| Formula | Space group | Theory | Calculated band gap [eV] | observed |
|---|---|---|---|---|
| triclinic PbP2O6 | P-1 | DFT-HSE06 | 5.58 | - |
| Ag2HgSnSe4 | Pmn21 | DFT-HSE06 | 0.44 | - |
| monoclinic Cs2MgI4 | P2_1/m | r2SCAN+rVV10 | 4.20 | - |
| trigonal Cu2B3S4 | P-3m1 | DFT-PBE | 0.75 | - |
| 2H-tungsten(IV) selenide | - | DFT-HSE06 | 1.50 | band gap = 1.2 eV (layer-type) |
| rhombohedral Rb3SeBr | R-3m | DFT-HSE06 | 2.82 | - |
| shandite-type Ni3Pb2Se2 | - | DFT-r2SCAN | 0.00 | - |
| NbRuSi | Ima2 | DFT-PBE | 0.00 | band gap = 0 eV (TiFeSi type, oI36, a metal, no gap) |
| NiGaF6 | P312 | r2SCAN+U | 1.62 | - |
| rhombohedral AgScSe2 | R-3m | DFT-HSE06 | 1.63 | - |
| cubic KBaBiWO6 | F-43m | DFT-HSE06 | 3.03 | - |
| Cs3AuPbGe3 | Pmn21 | DFT-HSE06 | 1.14 | - |